Within r2SCAN+U shifted to the HSE06 gap, MnInO3 (space group P-1) is found to have a refractive index n at 63° from [100] (λ = 589 nm) of 2.03, a n(589 nm) at 17° from c of 2.25 and a refractive index at 589 nm in a direction 32° from the b axis of 2.30.

Within r2SCAN shifted to the HSE06 gap, Rb2NpF8 (space group I4/mmm) is found to have an ordinary refractive index at 589 nm of 1.50 and a refractive index at 589 nm for light polarized along c of 1.53.

Within r2SCAN+U shifted to the HSE06 gap, Li2Mn5O10 (space group P-1) is found to have a n(589 nm) at 35° from c of 2.54, a refractive index at 589 nm in a direction 39° from the b axis of 3.06 and a refractive index n at 39° from [100] (λ = 589 nm) of 5.48.

Within r2SCAN shifted to the HSE06 gap, KY(CO3)2 (space group C2/c) is found to have a n(589 nm) at 25° from c of 1.56, a refractive index n at 45° from [100] (λ = 589 nm) of 1.69 and a refractive index at 589 nm for light polarized along b of 1.69.

Within r2SCAN+U+rVV10 shifted to the HSE06 gap, Tl2PbCrCl6 (space group P-1) is found to have a refractive index at 589 nm in a direction 30° from the b axis of 2.00, a refractive index n at 24° from [100] (λ = 589 nm) of 2.02 and a n(589 nm) at 54° from c of 2.07.

Sr4Cr3O10 (space group I4/mmm) was studied in r2SCAN+U shifted to the HSE06 gap, where its ordinary refractive index at 589 nm equals 2.40 and its refractive index at 589 nm for light polarized along c equals 3.70.

Within r2SCAN shifted to the HSE06 gap, MgSn(CO3)2 (space group R-3) is found to have an ordinary refractive index at 589 nm of 2.01 and a refractive index at 589 nm for light polarized along c of 1.78.

RaCN2 (space group R-3m) was studied in r2SCAN shifted to the HSE06 gap, where its ordinary refractive index at 589 nm equals 1.65 and its refractive index at 589 nm for light polarized along c equals 2.09.